DFT results

Q: What does r²SCAN give for an O atom (bonded to 1 In and 2 Ga; 3.53 Å from the defect) at interstitial H (charge -1; as H on metal; nearest metals Zn at 1.7 Å, In at 1.8 Å, Zn at 2.9 Å, In at 3.2 Å and Ga at 3.3 Å) in amorphous InGaZnO4 of low density (4.75 g/cm³) (remark: such values missed their lab check; a learned potential made the glass; usually not the lowest form at this charge)?
A: The quadrupole coupling C_Q of ¹⁷O is 5.27 MHz and the field-gradient asymmetry η is 0.37.